{"compound": "MgSnO2", "space_group": "Pmm2", "system": "Pmm2 order with 67% unlike pairs", "method": "PBE+D3(BJ)", "relative energy vs. Imma ordering [meV/atom]": 11.90}